Calculations on the H3PO4-mediated cleavage of the Si(CH3)2-O Si-O bond in ring Si(CH3)2O(SiH2O)2 (low-k organosilicate cluster model), in water (adduct-free direct pathway, 1 M etchant, 3 added explicit waters) with r2SCAN-D4/SMD//B3LYP-D4 (remark: this method missed its lab check) yield a free energy of the pre-reaction complex with respect to the isolated reactants at 25 °C of 27.4 kJ mol⁻¹, a G(TS) − G(separated reactants) at 25 °C for forming Si-O, breaking Si-O and transferring 3 H of 93.2 kJ mol⁻¹ and a Gibbs free energy change from the separated reactants to the product complex at 25 °C of -0.3 kJ mol⁻¹. Calculations on 2H-MoS2 (P63/mmc) with Br on 2.08% of the S sites (7.7×10²⁰ cm⁻³) (bulk layered crystal, periodic array of neutral dopants, at the undoped r2SCAN+rVV10 lattice, site symmetry 3m, no spin-orbit coupling) with TASK on r2SCAN+rVV10 geometries (remark: not checked against measurements; another form is close in energy, and other methods may prefer it; its carriers are neither clearly free nor bound) yield an energy of the conduction valley at K relative to the valley between Γ and K (undoped host) of -0.072 eV. Calculations on Al(CH2CHCH2)(N(CH3)2) on Ni2Al3(10-11) terminated by aluminum with rev-vdW-DF2 yield a d_C–N of the adsorbed species of 1.48 Å. Calculations on a Zn atom (with a share of the trapped electrons; neighbours O at 1.95, 1.96 and 2.05 Å; nearest metal Ga at 2.65 Å; 1.91 Å from the defect) at an O vacancy holding one H (charge -1; as H on metal; the missing O was bonded to 1 In, 1 Ga and 2 Zn; nearest metals Ga at 1.5 Å, Zn at 1.9 Å, In at 2.0 Å, Zn at 2.7 Å and Zn at 2.8 Å) in In-Ga-Zn oxide (amorphous, 5:1:6 metal atomic ratio) with r2SCAN meta-GGA (remark: such values missed their lab check; a learned potential made the glass; it may ionize in a larger cell; metals trap two of the electrons, and in HSE06 such forms are almost never as stable as charge +1) yield a ⁶⁷Zn C_Q of -17.0 MHz and a quadrupolar asymmetry of 0.46. Calculations on a C atom (in C12H30HfN3; bonded to 2 H, N and C; one of 6 alike) of the adsorbed product of the step N-H* + Hf(NEt2)4 → N-Hf(NEt2)3* + HNEt2 on β-Si3N4(0001) surface with 6.0 NH2 and 6.0 NH groups per nm² (coverage = 0.67/nm2) with PBEsol ΔSCF on r2SCAN+rVV10 geometries (remark: not checked against measurements; the product may have lower forms) yield a core-level C 1s binding-energy shift (relative to C bonded to 2 H, N and C in gaseous Hf(NEt2)4, a mean over 8 such atoms) of -1.26 eV. Calculations on an H atom (neighbours In at 1.81 Å (which has 5 O), In at 2.02 Å (5 O); nearest O at 2.37 and 2.48 Å) at interstitial H (charge -1; as H on metal; nearest metals In at 1.8 Å, In at 2.0 Å, In at 2.9 Å, In at 3.1 Å and In at 3.1 Å) in amorphous In2O3 with r2SCAN meta-GGA (remark: such values missed their lab check, which had only other elements; a learned potential made the glass; usually not the lowest form at this charge; includes a lasting rearrangement of the glass) yield a ²H quadrupolar coupling constant (C_Q) of 0.041 MHz and a quadrupolar asymmetry of 0.55. With DFT-LDA, we obtain for (Dy, F) co-doped rutile TiO2 with 1 Dy replacing Ti and 1 F replacing O in 16 formula units (lowest-energy configuration found, relaxed at zero stress, space group Cm, ideal rutile axes a ≤ b, single domain, clamped, 0 K) (remark: the same calculation in r2SCAN+rVV10 missed its lab check; the rutile cell can't hold a distortion that may lower it; the cell is polar, so this may be a frozen ferroelectric's response; undoped rutile TiO2 comes out much too soft) a smallest principal component of the static permittivity tensor of 68.8, a middle eigenvalue of ε_static of 153 and a static dielectric constant κ along the highest-permittivity principal axis of 241. With r2SCAN ΔSCF, we obtain for P on In's site next to P on In's site in zinc-blende InP [F-43m] (charge 0, atom: In with 4 P at 2.54 to 2.64 Å, 3.9 Å from the defect) (remark: such values missed their lab check, which had only other elements; one k-point can split like atoms by about 0.3 eV) a ΔBE(In 3d) vs. defect-free bulk of 0.20 eV, an In 3d initial-state CLS vs. defect-free bulk of 0.26 eV and a core-hole screening component of the indium 3d XPS chemical shift vs. the defect-free crystal of -0.06 eV.